| Formula | System | Method | Remark | Result |
|---|---|---|---|---|
| gaseous HfCl(NH2)3 | name: triamidochlorohafnium | ωB97X-D3(BJ) | - | Hf–Cl interatomic distance 2.384 Å; distance from central Hf to ligand N 2.031 Å; ∠Cl–Hf–N 112 °; angle between two Hf–N bonds 107 ° |
| vapor-phase ligand metathesis of HfI4 with AlCl3 giving HfClI3 and AlCl2I | - | ωB97X-D3(BJ) | - | new Hf–Cl bond length in the first product 2.31 Å; MBO of the newly formed Hf–Cl bond in product 1 1.20; q_Hf (Hirshfeld, product 1) 0.45 e |
| transition state of the gas-phase reaction HfCpCl3 + Si(CH3)(OSiH3)3 → Hf(CH3)CpCl2 + SiCl(OSiH3)3 | singlet path; second reactant: a molecular model of a methyl; surface modeled: a low-k organosilicate | ωB97X-D3(BJ) | another of the model's groups binds in the highest saddle, which may lie too low | r(Hf–Cl) for the bond being broken 3.06 Å; Mayer bond order of the breaking Hf–Cl bond 0.20; r(Si–C) for the bond being broken 2.43 Å; Mayer bond order of the breaking Si–C bond 0.38; length of the forming Hf–C bond 2.35 Å; Mayer's bond order for the nascent hafnium-carbon bond 0.75 |
| gas-phase reaction HfCp2Cl2 + SiH3OSiOSiH3 → Hf(SiCl(OSiH3)2)Cp2Cl | second reactant: a molecular model of a twofold Si, which is a silylene; surface modeled: silica | ωB97X-D3(BJ) | - | d(Hf-Cl) for the reacting bond of reactant 1 2.41 Å; Mayer bond order (MBO) of the reactive Hf–Cl bond in the first reactant 1.03; Hf partial charge in the first reactant (Hirshfeld scheme) 0.51 e |
| gaseous HfCl2⁻ | doublet, anion of: hafnium dichloride | ωB97X-D3(BJ) | - | distance from central Hf to ligand Cl 2.412 Å; angle between two Hf–Cl bonds 180 ° |
| gaseous HfCl2⁺ | doublet, cation of: hafnium dichloride | ωB97X-D3(BJ) | - | distance from central Hf to ligand Cl 2.238 Å; angle between two Hf–Cl bonds 111 ° |
| gaseous HfClBr⁻ | doublet, anion of: bromochlorohafnium | ωB97X-D3(BJ) | - | Hf–Cl interatomic distance 2.404 Å; Hf–Br interatomic distance 2.560 Å; ∠Br–Hf–Cl 180 ° |
| gaseous HfCl3(NSi2H6)⁺ | doublet, cation of: trichloro(disilylamido)hafnium | ωB97X-D3(BJ) | - | distance from central Hf to ligand Cl 2.293 Å; Hf–N interatomic distance 2.159 Å; minimum Cl-Hf-Cl angle 115 °; widest Cl–Hf–Cl angle 116 °; smallest ∠(Cl–Hf–N) 102 °; θ$_{max}$(Cl–Hf–N) 103 ° |
| the transition state of the gas-phase abstraction HfCl4 + SiCl3 → HfCl3 + SiCl4 | doublet path | ωB97X-D3(BJ) | - | r(Hf–Cl) for the bond being broken 2.53 Å; Mayer bond order of the breaking Hf–Cl bond 0.59; length of the forming Si–Cl bond 2.36 Å; Mayer's bond order for the nascent silicon-chlorine bond 0.64 |
| reactant complex of the gas-phase reaction HfCpCl3 + HOSiH2OSiH2OH → Hf(OSiH2OSiH2OH)CpCl2 + HCl | singlet; path: proton relay through the neighboring OH; second reactant: a molecular model of a pair of neighbouring silanols; surface modeled: silica | ωB97X-D3(BJ) | - | Hf-Cl bond length (bond that breaks during the reaction) 2.51 Å; Mayer bond index of the Hf-Cl bond that the reaction cleaves 0.84; H-O bond length (bond that breaks during the reaction) 0.97 Å; d(Hf–O) for the bond formed by the reaction 2.38 Å; Mayer bond index of the Hf-O bond that the reaction creates 0.35; d(H–Cl) for the bond formed by the reaction 2.45 Å |
| the transition state of the gas-phase reaction HfCl4 + cyclo[NHSiH2NHSiH2] → Hf(NHSiH2NHSiH2Cl)Cl3 | singlet path; second reactant: a molecular model of a silazane ring of two Si; surface modeled: silicon nitride | ωB97X-D3(BJ) | - | r(Hf–Cl) for the bond being broken 2.53 Å; Mayer bond order of the breaking Hf–Cl bond 0.63; r(Si–N) for the bond being broken 1.94 Å; Mayer bond order of the breaking Si–N bond 0.70; length of the forming Hf–N bond 2.18 Å; Mayer's bond order for the nascent hafnium-nitrogen bond 0.64 |
| gaseous HfCl3(OtBu) | - | PBE0-D3(BJ) | - | Hf-L bond length (L bound through Cl) 2.328 Å; Hf-L bond length (L bound through O) 1.855 Å; intrinsic atomic orbital (IAO) charge of the central Hf atom 1.31 e; central-atom Hf charge from Bader charge analysis 2.49 e |
| the gas-phase reaction HfCpCl3 + Si(O)(OSiH3)2 → Hf(OSiCl(OSiH3)2)CpCl2 | second reactant: a molecular model of a silanone, which is an Si=O; surface modeled: silica | ωB97X-D3(BJ) | - | product Hf-Cl distance for the bond that was broken 4.36 Å; Mayer bond index for the cleaved Hf-Cl bond in the product 0.00; distance between the newly bonded Hf and O atoms in the product 1.95 Å; product Mayer bond order for the newly created Hf–O bond 0.97; distance between the newly bonded Si and Cl atoms in the product 2.06 Å; product Mayer bond order for the newly created Si–Cl bond 1.09 |
| transition state of the gas-phase reaction HfCpCl3 + cyclo[CH2SiH2CH2SiH2] → Hf(CH2SiH2CH2SiH2Cl)CpCl2 | singlet path; second reactant: a molecular model of a carbosilane ring of two Si; surface modeled: a low-k organosilicate | ωB97X-D3(BJ) | another of the model's groups binds in the highest saddle, which may lie too low | r(Hf–Cl) for the bond being broken 2.60 Å; Mayer bond order of the breaking Hf–Cl bond 0.50; r(Si–C) for the bond being broken 2.17 Å; Mayer bond order of the breaking Si–C bond 0.63; length of the forming Hf–C bond 2.51 Å; Mayer's bond order for the nascent hafnium-carbon bond 0.44 |
| the gas-phase silylation HfCl4 + SiHCl3 → Hf(SiCl3)Cl3 + HCl | - | ωB97X-D3(BJ) | - | d(Hf-Cl) for the reacting bond of reactant 1 2.31 Å; Mayer bond order (MBO) of the reactive Hf–Cl bond in the first reactant 1.17; Hf partial charge in the first reactant (Hirshfeld scheme) 0.66 e; length of the reacting H–Si bond in the second reactant 1.47 Å; Mayer bond order (MBO) of the reactive H–Si bond in the second reactant 0.94 |
| the reactant complex of the gas-phase reaction HfCl4 + SiH3OSiOSiH3 → Hf(SiCl(OSiH3)2)Cl3 | singlet; second reactant: a molecular model of a twofold Si, which is a silylene; surface modeled: silica | ωB97X-D3(BJ) | - | Hf-Cl bond length (bond that breaks during the reaction) 2.50 Å; Mayer bond index of the Hf-Cl bond that the reaction cleaves 0.68; d(Hf–Si) for the bond formed by the reaction 3.41 Å; Mayer bond index of the Hf-Si bond that the reaction creates 0.03; d(Si–Cl) for the bond formed by the reaction 2.55 Å; Mayer bond index of the Si-Cl bond that the reaction creates 0.46 |
| gaseous HfCl3(SMe)⁺ | doublet, cation of: trichloro(methanethiolato)hafnium | ωB97X-D3(BJ) | - | distance from central Hf to ligand Cl 2.286 Å; Hf–S interatomic distance 2.595 Å; minimum Cl-Hf-Cl angle 115 °; widest Cl–Hf–Cl angle 117 °; smallest ∠(Cl–Hf–S) 100 °; θ$_{max}$(Cl–Hf–S) 105 ° |
| pre-abstraction complex for HfCl$_4$ + CH$_3$ → HfCl$_3$ + CH$_3$Cl (gas phase) | total electron spin 1/2 | ωB97X-D3(BJ) | - | Hf-Cl bond length (bond that breaks during the reaction) 2.33 Å; Mayer bond index of the Hf-Cl bond that the reaction cleaves 1.13; d(C–Cl) for the bond formed by the reaction 3.29 Å; Mayer bond index of the C-Cl bond that the reaction creates 0.00 |
| complex formed between HfCl$_4$ and HOSiH$_2$OSiH$_2$OH in the gas phase before they react to yield Hf(OSiH$_2$OSiH$_2$OH)Cl$_3$ and HCl | singlet; path: direct proton transfer from the second OH; second reactant: a molecular model of a pair of neighbouring silanols; surface modeled: silica | ωB97X-D3(BJ) | - | Hf-Cl bond length (bond that breaks during the reaction) 2.43 Å; Mayer bond index of the Hf-Cl bond that the reaction cleaves 0.90; H-O bond length (bond that breaks during the reaction) 0.97 Å; Mayer bond index of the H-O bond that the reaction cleaves 0.89; d(Hf–O) for the bond formed by the reaction 2.32 Å; Mayer bond index of the Hf-O bond that the reaction creates 0.34 |
| gaseous HfCl2(NH2)2⁺ | doublet, cation of: diamidodichlorohafnium | ωB97X-D3(BJ) | - | distance from central Hf to ligand Cl 2.298 Å; distance from central Hf to ligand N 2.077 Å; angle between two Hf–Cl bonds 124 °; ∠Cl–Hf–N 111 °; angle between two Hf–N bonds 81 ° |
| gaseous HfCl(OMe)3⁺ | doublet, cation of: chlorotrimethoxohafnium | ωB97X-D3(BJ) | - | Hf–Cl interatomic distance 2.330 Å; shortest central atom–ligand distance d(Hf–O) 1.874 Å; center-to-ligand d$_{max}$(Hf–O) 2.194 Å; smallest ∠(Cl–Hf–O) 101 °; θ$_{max}$(Cl–Hf–O) 114 °; minimum O-Hf-O angle 105 ° |
| reactant complex of the gas-phase reaction HfCpCl3 + Si(NH2)4 → Hf(NH2)CpCl2 + SiCl(NH2)3 | singlet; second reactant: a molecular model of an amino group; surface modeled: silicon nitride | ωB97X-D3(BJ) | - | Hf-Cl bond length (bond that breaks during the reaction) 2.50 Å; Mayer bond index of the Hf-Cl bond that the reaction cleaves 0.87; Si-N bond length (bond that breaks during the reaction) 1.78 Å; Mayer bond index of the Si-N bond that the reaction cleaves 0.96; d(Hf–N) for the bond formed by the reaction 2.38 Å; Mayer bond index of the Hf-N bond that the reaction creates 0.48 |
| gaseous HfClBr3⁺ | doublet, cation of: tribromochlorohafnium | ωB97X-D3(BJ) | - | Hf–Cl interatomic distance 2.268 Å; shortest central atom–ligand distance d(Hf–Br) 2.409 Å; center-to-ligand d$_{max}$(Hf–Br) 2.529 Å; minimum Br-Hf-Br angle 71 °; widest Br–Hf–Br angle 116 °; ∠Br–Hf–Cl 116 ° |
| gaseous HfCl3(NH2)⁺ | doublet, cation of: amidotrichlorohafnium | ωB97X-D3(BJ) | - | distance from central Hf to ligand Cl 2.281 Å; Hf–N interatomic distance 2.257 Å; angle between two Hf–Cl bonds 116 °; smallest ∠(Cl–Hf–N) 100 °; θ$_{max}$(Cl–Hf–N) 103 ° |
| gaseous HfCl3(OtBu)⁻ | doublet, anion of: (tert-butoxo)trichlorohafnium | ωB97X-D3(BJ) | - | distance from central Hf to ligand Cl 2.448 Å; Hf–O interatomic distance 1.939 Å; minimum Cl-Hf-Cl angle 93 °; widest Cl–Hf–Cl angle 149 °; smallest ∠(Cl–Hf–O) 95 °; θ$_{max}$(Cl–Hf–O) 146 ° |
| gas-phase reaction HfCl4 + Si(CH3)(OSiH3)3 → Hf(CH3)Cl3 + SiCl(OSiH3)3 | second reactant: a molecular model of a methyl; surface modeled: a low-k organosilicate | ωB97X-D3(BJ) | - | d(Hf-Cl) for the reacting bond of reactant 1 2.31 Å; Mayer bond order (MBO) of the reactive Hf–Cl bond in the first reactant 1.17; Hf partial charge in the first reactant (Hirshfeld scheme) 0.66 e; length of the reacting Si–C bond in the second reactant 1.84 Å; Mayer bond order (MBO) of the reactive Si–C bond in the second reactant 1.22; Hirshfeld charge of the reacting Si atom in the second reactant 0.57 e |
| gaseous HfCl4(NMe3) | - | PBE0-D3(BJ) | - | Hf-L bond length (L bound through Cl) 2.343 Å; Hf-L bond length (L bound through N) 2.473 Å; intrinsic atomic orbital (IAO) charge of the central Hf atom 1.23 e; central-atom Hf charge from Bader charge analysis 2.47 e |
| gas-phase formation of Hf(SiH$_3$)Cl$_3$ and HCl from HfCl$_4$ and SiH$_4$ by silylation | - | ωB97X-D3(BJ) | - | d(Hf-Cl) for the reacting bond of reactant 1 2.31 Å; Mayer bond order (MBO) of the reactive Hf–Cl bond in the first reactant 1.17; Hf partial charge in the first reactant (Hirshfeld scheme) 0.66 e; length of the reacting H–Si bond in the second reactant 1.48 Å; Mayer bond order (MBO) of the reactive H–Si bond in the second reactant 0.96 |
| the transition state of the gas-phase protolysis HfCl4 + N2H4 → Hf(NH2NH)Cl3 + HCl | singlet path | ωB97X-D3(BJ) | - | r(Hf–Cl) for the bond being broken 3.49 Å; Mayer bond order of the breaking Hf–Cl bond 0.12; r(H–N) for the bond being broken 1.84 Å; Mayer bond order of the breaking H–N bond 0.08; length of the forming Hf–N bond 2.06 Å; Mayer's bond order for the nascent hafnium-nitrogen bond 1.27 |
| gaseous HfCl(NMe2)2⁻ | singlet, anion of: chlorobis(dimethylamido)hafnium | ωB97X-D3(BJ) | - | Hf–Cl interatomic distance 2.425 Å; distance from central Hf to ligand N 2.065 Å; smallest ∠(Cl–Hf–N) 125 °; θ$_{max}$(Cl–Hf–N) 129 °; angle between two Hf–N bonds 106 ° |
| the transition state of the gas-phase reaction HfCl4 + cyclo[NHSiH2NHSiH2] → Hf(cyclo[NSiH2NHSiH2])Cl3 + HCl | singlet path; second reactant: a molecular model of a silazane ring of two Si; surface modeled: silicon nitride | ωB97X-D3(BJ) | - | r(Hf–Cl) for the bond being broken 2.88 Å; Mayer bond order of the breaking Hf–Cl bond 0.33; r(H–N) for the bond being broken 1.68 Å; Mayer bond order of the breaking H–N bond 0.11; length of the forming Hf–N bond 2.04 Å; Mayer's bond order for the nascent hafnium-nitrogen bond 0.94 |
| gas-phase reaction HfCp2Cl2 + SiH(NH2)3 → HfHCp2Cl + SiCl(NH2)3 | second reactant: a molecular model of a hydride on nitride; surface modeled: silicon nitride | ωB97X-D3(BJ) | - | d(Hf-Cl) for the reacting bond of reactant 1 2.41 Å; Mayer bond order (MBO) of the reactive Hf–Cl bond in the first reactant 1.03; Hf partial charge in the first reactant (Hirshfeld scheme) 0.51 e; length of the reacting Si–H bond in the second reactant 1.49 Å; Mayer bond order (MBO) of the reactive Si–H bond in the second reactant 0.95; charge on the silicon centre in the second reactant by Hirshfeld partitioning 0.42 e |